1. an extra Ni atom in amorphous HfAl2O5, charge +2, mean over cells' lowest sites: DFT-r2SCAN (remark: this method missed its lab check; a learned potential made the glass) distance from Ni to its nearest atom 1.92 Å
2. amorphous oxide of Ga and Zn in the atomic ratio 2:1, O atom (bonded to 2 Ga and 1 Zn; 2.96 Å from the defect) at an O vacancy holding one H (charge +1; as H on metal; the missing O was bonded to 2 Ga and 1 Zn; nearest metals Zn at 1.7 Å, Ga at 1.8 Å, Ga at 3.1 Å, Ga at 3.3 Å and Ga at 3.3 Å): HSE06 on r2SCAN geometries (remark: such values missed their lab check; a learned potential made the glass) quadrupole coupling C_Q of ¹⁷O 5.76 MHz
3. hafnium oxide (P4₂/nmc), Co_Hf defect: DFT-HSE06 (remark: this charge state isn't settled) distance from the Co atom to its nearest neighbour, O (charge +7) 1.74 Å, displacement of the Co atom from the lattice site (charge +7) 0.42 Å, distance from the Co atom to its nearest neighbour, O (charge +5) 1.77 Å, displacement of the Co atom from the lattice site (charge +5) 0.54 Å, distance from the Co atom to its nearest neighbour, O (charge -1) 1.90 Å, displacement of the Co atom from the lattice site (charge -1) 0.05 Å
4. Si(110), with one H on each top Si atom, etch step (*Si)(*SiH)2SiBr + H2O(g) → (*Si)(*SiH)SiBr(OH) + *SiH2 (H2O breaking the Si-Si chain bond), 1.25 nm² cell: transition-state theory on r2SCAN+rVV10 (remark: this method missed its lab check on barriers) log10 of the rate of crossing the barrier in s⁻¹ (from the gas at 1 Torr, per free site, 25 °C) -33.6, log10 of the rate of crossing the barrier in s⁻¹ (from the gas at 1 Torr, per free site, 250 °C) -18.2, log10 of the rate of crossing the barrier in s⁻¹ (from the gas at 1 Torr, per free site, 600 °C) -9.8, log10 of the rate constant of crossing the barrier in s⁻¹ (from the adsorbed state, 25 °C) -28.0, log10 of the rate constant of crossing the barrier in s⁻¹ (from the adsorbed state, 250 °C) -11.7
5. gaseous SnBr4, name: tin tetrabromide: binary-encounter-Bethe (BEB) theory on Hartree-Fock orbitals with an ωB97M-V threshold (remark: this method missed its lab check) peak total electron-impact ionization cross section 18.5 Å²
6. ordered Hf₀.₅Zr₀.₅O₂ (Pc), (Al_Zr + Ti_Hf) complex, polar orthorhombic phase, Hf and Zr in alternate (001) planes, charge 0, spin 1/2, about C1 symmetry, nucleus: Zr with 7 O at 2.03 to 2.46 Å, 2.46 Å from the atom with the most spin: DD-PBE0 on HSE06 geometries (remark: a lower, rearranged state exists) quadrupole coupling eQVzz/h of ⁹¹Zr -36.0 MHz, net spin on the atom (in its Voronoi cell) -0.007 electrons
7. amorphous In-Ga-Zn oxide (In:Ga:Zn = 2:1:3), O atom (bonded to 1 In and 3 Zn; 3.21 Å from the defect) at an O vacancy (charge 0; the missing O was bonded to 2 In and 2 Zn; nearest metals In at 1.6 Å, Zn at 1.8 Å, In at 2.3 Å, Zn at 2.5 Å and Zn at 3.4 Å): DFT-r2SCAN (remark: such values missed their lab check; a learned potential made the glass; the sign means little, as η is near 1) quadrupole coupling C_Q of ¹⁷O -1.87 MHz, field-gradient asymmetry η 0.93
8. gallium nitride (P6₃mc), N primary knock-on atom (PKA), wurtzite, PKA bonded to 4 Ga, 192-atom supercell at 0 K, recoil direction [-0.37 1 -0.63 0.32], 20° from the direction to a bonded neighbor, impact parameter 0.7 Å with the Ga atom 1.8 Å ahead, single trajectory at a PKA energy of 29.7 eV: r2SCAN molecular dynamics time of the highest potential energy 116.6 fs, distance of the struck atom from its site (at the highest potential energy) 2.96 Å, closest Ga-Ga approach in the cell 2.19 Å, closest Ga-N approach in the cell 1.19 Å, closest N-N approach in the cell 1.11 Å
9. bare α-quartz SiO₂(0001), closed by siloxane bridges, N atom (in C2H6N; bonded to 2 C, and to Si of the surface) of the adsorbed product of the step SiMe3(NMe2) → SiMe3* + NMe2*, surface concentration Γ = 0.70 nm⁻²: HSE06 ΔSCF on r2SCAN+rVV10 geometries (remark: not checked against measurements; the product may have lower forms) core-level N 1s binding-energy shift (relative to N bonded to 2 C and Si in gaseous SiMe3(NMe2)) 0.42 eV
10. Nb₄N₃ (I4/mmm), Pt_Nb defect, most favorable crystallographically distinct site: DFT-r2SCAN Bader charge of Pt -0.74 e, magnetic moment of Pt 0 μB, relaxation volume 4.4 Å³, shortest Pt-N distance 2.53 Å, shortest Pt-Nb distance 2.60 Å
11. otherwise H-covered 3C-SiC(001)-2×1, reaction SiH4(g) → SiH3* + H* (dissociative adsorption) at the two atoms of one dimer (bare Si and bare Si), 1.52 nm² cell: r2SCAN+rVV10 (remark: not checked against measurements) adsorption energy before reaction (negative if bound) -0.52 eV, reaction energy (from the separated reactants to the product) -3.08 eV
12. rutile germanium dioxide (P4₂/mnm), (Al_Ge + Si_Ge) complex, charge state -1: DFT-r2SCAN (remark: such values missed their lab check) initial-state O 1s binding-energy shift from the perfect crystal (mean over 2 atoms 1.2 Å from the defect's centre) -1.02 eV, initial-state O 1s binding-energy shift from the perfect crystal (mean over 2 atoms 2.3 Å from the defect's centre) -0.41 eV, initial-state O 1s binding-energy shift from the perfect crystal (mean over 2 atoms 2.4 Å from the defect's centre) -0.76 eV, initial-state O 1s binding-energy shift from the perfect crystal (mean over 2 atoms 3.0 Å from the defect's centre) -0.38 eV, initial-state O 1s binding-energy shift from the perfect crystal (mean over 2 atoms 3.1 Å from the defect's centre) -0.93 eV, initial-state O 1s binding-energy shift from the perfect crystal (mean over 2 atoms 3.6 Å from the defect's centre) -0.26 eV